Computed values

crystal, case, theory, remark, ¹⁷O quadrupole coupling constant (C_Q) [MHz], η (EFG)
InGaZnO4 in the amorphous state, "O atom (bonded to 2 Ga and 1 Zn; 2.64 Å from the defect) at an O vacancy (charge +2; the missing O was bonded to 2 In and 1 Zn; nearest metals Zn at 2.1 Å, In at 2.2 Å, In at 2.4 Å, Ga at 3.1 Å and Ga at 3.4 Å)", r2SCAN, such values missed their lab check; a learned potential made the glass, 4.44, 0.39